Computed values

compound & system & method & remark & result \\
\hline
hydroxylated α-cristobalite SiO2(101) (single silanols, 4.9 OH/nm²) & surface O atom (bonded to H and Si, and to Al of the adsorbate; donating an H bond to O; 0.2 Å below the adsorbate-free surface's top heavy atom) beside intact adsorbed Al2Me6, surface coverage 0.61 nm⁻² & r2SCAN+rVV10 & partly dissociated, with a bond stretched by over 18% & interatomic distance between bonded O and H atoms 0.99 Å; interatomic distance between bonded O and Si atoms 1.68 Å; O(surface)-Al(adsorbate) bond distance 1.96 Å; H-bond distance between its own H and the accepting O atom 1.90 Å \\
hydroxylated (0001) surface of α-Al2O3 with a bridging OH density of 15.3 nm⁻² & surface O atom (bonded to H and 2 Al, and to Hf of the adsorbate; donating an H bond to O; level with the adsorbate-free surface's top heavy atom) beside the adsorbed product of the step O-H* + O-HfCl3* → (O)2HfCl2* + HCl (earlier: HfCl4 binds at O-H and loses Cl as HCl), surface coverage 0.73 nm⁻² & r2SCAN+rVV10 & the product may have lower forms & interatomic distance between bonded O and H atoms 0.97 Å; smallest bonded O–Al distance 1.82 Å; maximum O–Al bond length 1.92 Å; O(surface)-Hf(adsorbate) bond distance 2.59 Å; H-bond distance between its own H and the accepting O atom 2.30 Å \\
bare monoclinic HfO2(-111) & O atom (bonded to H and C, and to Hf of the surface; donating an H bond to O) of intact adsorbed EtOH, coverage 0.76 per nm² & r2SCAN+rVV10 & - & interatomic distance between bonded O and H atoms 1.06 Å; interatomic distance between bonded O and C atoms 1.43 Å; oxygen–hafnium bond distance to the surface 2.21 Å; H-bond distance between its own H and the accepting O atom 1.46 Å; height z (z = 0 at the top heavy atom of the adsorbate-free surface) 0.7 Å \\